First-principles data

Within r2SCAN+rVV10, SnAlInF<sub>6</sub> [Cm] is found to have a ratio of bulk to shear moduli (K/G) of 2.56, a longitudinal acoustic velocity of 2.98 km/s, a transverse speed of sound of 1.51 km/s, an average acoustic velocity of 1.69 km/s, a Debye temperature of 204 K and a theoretical minimum κ<sub>L</sub> of 0.55 W m-1 K-1.